Simulation summary

With r2SCAN+rVV10, we obtain for single Rh atom on free-standing graphene with a C monovacancy (TS for passing through the sheet) (remark: the spin state depends on the k-mesh) a Hirshfeld moment on Rh of 0.10 μ_B and a total magnetisation of 0 μ_B.